tetragonal SrAgCu (space group I-4m2, no. 119), (100) surface, 4.3 Å slab by DFT-HSE06 => work function Φ 3.2 eV
tetragonal MgHf4Zr5 (space group P4/mmm, no. 123), (110) surface, 8.9 Å slab by DFT-r2SCAN => work function Φ 3.8 eV
orthorhombic Y3Ni2Si2 (space group Immm, no. 71), (010) surface, 8.1 Å slab by DFT-PBEsol => work function Φ 3.3 eV
Ta2Mo3S10, neutral Mo-on-Ta antisite (site 2 of 2) in a sheet, 30-atom cell by DFT-r2SCAN => work function Φ 6.0 eV
monoclinic La2AgF8 (space group C2/m, no. 12), (010) surface, 16.9 Å slab by DFT-r2SCAN => work function Φ 6.2 eV
tetragonal MgPt8 (space group I4/mmm, no. 139), (110) surface, 11.7 Å slab by DFT-HSE06 => work function Φ 5.6 eV
orthorhombic Mo2C (space group Pnnm, no. 58), (010) surface, 10.4 Å slab by HISS+SOC => work function Φ 3.7 eV; vs measured: Mo2C (phase not stated): work function 4.74 eV
Bi2Te3, Cl-on-Te substitution (site 2 of 3) in a sheet, 1/18 substitution by DFT-HSE06 (remark: doubtful) => work function Φ 4.0 eV
HfRhAs, (10-10) film, about 11 Å thick (on the ordered crystal's own axes) by DFT-PBEsol => work function Φ 3.7 eV
hexagonal Y2PTe (space group P6_3/mmc, no. 194), (11-20) surface, 4.1 Å slab by DFT-r2SCAN => work function Φ 3.5 eV
monoclinic Zr2PtGe (space group P2_1/m, no. 11), (010) surface, 3.9 Å slab by HISS+SOC => work function Φ 3.8 eV
hexagonal MgIrGe (space group P-62m, no. 189), (10-10) surface, 5.7 Å slab by DFT-PBEsol => work function Φ 4.2 eV
Sr4Ca3, thin (110)-oriented layer, roughly 10 Å in thickness, a {110} face of the cubic parent, outermost calcium substituted with scandium by vdW-DF-cx => work function Φ 1.3 eV
cubic YScInAl (space group F-43m, no. 216), (110) surface, 5.0 Å slab by v2-sregTM => work function Φ 3.5 eV
MgHfZn, thin (100)-oriented layer, ~8 Å thick, outermost Mg replaced by In by DFT-r2SCAN => work function Φ 4.1 eV
V2Fe3Al, thin (101)-oriented layer, roughly 11 Å in thickness, a {310} face of the cubic parent, outermost iron substituted with copper by DFT-r2SCAN (remark: doubtful: the cell isn't fully relaxed) => work function Φ 4.1 eV
tetragonal RhNi4 (space group I4/mmm, no. 139), (110) surface, 7.2 Å slab by DFT-r2SCAN => work function Φ 4.9 eV
orthorhombic Hf2NiC (space group Cmcm, no. 63), (001) surface, 6.7 Å slab by DFT-r2SCAN => work function Φ 3.5 eV
tetragonal MgIn8 (space group I4/mmm, no. 139), (001) surface, 9.8 Å slab by DFT-PBEsol => work function Φ 4.0 eV
monoclinic Hf3VS4Se4 (space group Pm, no. 6), freestanding sheet, layer count 1 by r2SCAN+D3(BJ) => work function Φ 6.0 eV
tetragonal Hf5Co4Pd (space group P4/mmm, no. 123), (101) surface, 9.2 Å slab by DFT-HSE06 => work function Φ 3.9 eV
tetragonal Hf5Ru4Co (space group P4/mmm, no. 123), (101) surface, 6.3 Å slab by HISS => work function Φ 3.5 eV
Pd2Au2AgCu2 (space group C2/m), (001) surface, 5.9 Å film by DFT-r2SCAN (remark: doubtful) => work function Φ 4.6 eV
tetragonal Hf2TiSi2 (space group P4/mbm, no. 127), (101) surface, 11.3 Å slab by DFT-HSE06 => work function Φ 3.8 eV
Pd8Al2Sb (space group C2/m), (100) surface, 13.2 Å film by r2SCAN+SOC => work function Φ 4.5 eV
tetragonal LaCuCoP2 (space group I-4m2, no. 119), (100) surface, 3.9 Å slab by HSEsol => work function Φ 4.1 eV
NiIn3 (space group P42/mnm), (100) surface, 16.9 Å film by vdW-DF-cx => work function Φ 4.0 eV
LaYPS (space group R3m), (11-20) surface, 4.0 Å film by r2SCAN+D3(BJ)+SOC => work function Φ 2.4 eV
Fe3N2 (space group Pnma), (100) surface, 11.4 Å film by DFT-PBEsol (remark: doubtful) => work function Φ 4.5 eV
orthorhombic Ag7Cu (space group Cmmm, no. 65), (100) surface, 19.4 Å slab by DFT (LDA) => work function Φ 4.7 eV
tetragonal CaIr4Si2 (space group P4_2/mnm, no. 136), (001) surface, 3.8 Å slab by DFT-HSE06 => work function Φ 4.4 eV
monoclinic NiAuSn3 (space group P2_1/c, no. 14), (110) surface, 9.2 Å slab by HISS => work function Φ 4.3 eV